Simulation summary

optB88-vdW on rev-vdW-DF2 geometries gives an ordered monolayer of the amine C12H27N (R-NH2 → RNH2*, R = dodecyl) on clean ZrN(100) surface (remark: this kind of calculation missed its lab check) a packing density with the lowest energy per molecule (out of 3.18, 3.82 and 4.77) of 3.18 molecules/nm².
r2SCAN+rVV10 on rev-vdW-DF2 geometries predicts that an ordered monolayer of the alcohol C10H5F17O (R-OH → RO* + ½ H2, R = 1H,1H,2H,2H-perfluorodecyl) on unmodified tungsten (110) (remark: this kind of calculation missed its lab check) has a packing density with the lowest energy per molecule (out of 2.36, 2.83 and 3.54) of 2.83 molecules/nm².